formula; space group; case; method; length of the most stretched Ga–Sb bond at 27.5% tensile strain [angstrom]; length of the most stretched Ga–Sb bond at 30% tensile strain [angstrom]; length of the most stretched Ga–Sb bond at 32.5% tensile strain [angstrom]
GaSb (gallium(III) antimonide); F-43m, #216; tensile axis ∥ [100], all other σ_ij = 0; DFT (r2SCAN); 2.838; 2.855; 2.864